Computed values

Q: What does HISS give for UPdAs2 in P4/nmm, No. 129?
A: The net magnetic moment is 0.4 μB per atom.